Crystal	System	Method	Remark	Result
the reaction Al(CH3CH(CH2)CH3)2(acac)* → Al(CH3CH(CH2)CH3)(acac)* + CH3CH(CH2)CH3* on Al-terminated NiAl(100)	acac: acetylacetonate	optB88-vdW//rev-vdW-DF2	this method puts whole depositions too far uphill	reaction energy (each species adsorbed separately) -0.73 eV
non-crystalline HfAl₂O₅	reaction Al-O + HCl → Al-Cl + H-O of one molecule with one Al-O bond, typical-bond average, N = 3	rev-vdW-DF2 on r2SCAN+rVV10 geometries	the same calculation in r2SCAN+rVV10 missed its lab check on reaction energies; a learned potential made the glass; the search is unsure in glasses with a metal; many such bonds gave no path; at some sites the attacked bond doesn't fully break; at some sites it includes a lasting rearrangement of the glass	reaction energy (from the free gas and the empty glass, negative if favourable) 2.08 eV
non-crystalline Si₄O₅N₂	reaction Si-O + HCl → Si-Cl + H-O of one molecule with one Si-O bond, single typical site: bond length 1.64 Å, Si under attack with 3 O and 1 N neighbors, departing O with 2 Si neighbors and a bond angle of 117°	rev-vdW-DF2 on r2SCAN+rVV10 geometries	the same calculation in r2SCAN+rVV10 missed its lab check on reaction energies; a learned potential made the glass	reaction energy (from the free gas and the empty glass, negative if favourable) 1.25 eV
mono-H-terminated Ge(111), one H per top-layer Ge	etch step (*Ge)2GeI2 → the surface without it + GeI2(g) (GeI2 leaving; once the site has reacted with 1 HI), lateral cell area of 1.25 nm²	HSE06-D3(BJ)//r2SCAN+rVV10	r2SCAN+rVV10 missed its lab check on desorption	reaction energy (to the separated products) 2.55 eV